crystal	space group	case	observed	method	remark	surface energy per unit area [J m-2]
La2Cu2Ag	Cmmm	(061) surface	-	LDA	-	1.1
SrTlO2	Cmmm	(010) surface	-	r2SCAN	-	0.6
low tridymite (SiO2)	Cc	(101) surface	SiO2 (phase not stated): mean surface energy 0.287 J/m²	r2SCAN	may be polar	2.0
ScAsTe	Pnma	(103) surface	-	r2SCAN	-	0.6